DFT results

Formula; Symmetry; System; Method; Result; lab value
HfSiO4; Cmmm; under +4.5% shear between [010] and [100]; DFT (PBEsol); "lowest q = 0 optical phonon frequency ν_opt (minus sign if imaginary) 148.6 cm^-1; ⟨ε_∞⟩ 4.330"; unstrained HfSiO4 (phase not stated): electronic permittivity 3.8
GaB2P3; Cmc21; biaxial ε_∥ = +1.2%, (100) plane; DFT (PBEsol); cell volume per atom 14.5 A^3/atom; -
Mg4Ta2Se9; P-3c1; -; DFT (PBEsol); "density 5.688 g/cm³; avg. NN distance r_NN 2.561 Å; unit-cell edge length a 6.611 Å; c-axis length 18.05 Å; Se-site bond length averaged over the 4 nearest neighbours 2.658 Å"; -
Y2TaNbO8; P2; +3% uniaxial strain along [010]; DFT (PBE); effective mass of electrons 3.28 mₑ; -
In3Al2As2Sb3; R3m; +1% biaxial strain in the (0001) plane; DFT (PBE); strain along the (0001) plane normal -0.540 %; -
Ge2C; Imma; -; DFT (PBEsol); density of states within about 0.2 eV of the Fermi energy 0.358 states/eV per atom; -
RuNiBi2; P-3m1; -; MACE-MPA-0 (machine-learned potential); "C44 57.87 GPa; polycrystalline Poisson's ratio ν (Hill average) 0.334; polycrystalline longitudinal sound velocity 3.491 km s⁻¹; transverse acoustic velocity v_T in polycrystalline form 1.743 km s⁻¹; θ_D^el 213.9 K"; -
YScAlN3; Cmmm; -; DFT (PBEsol); cell volume per atom 11.6 A^3/atom; -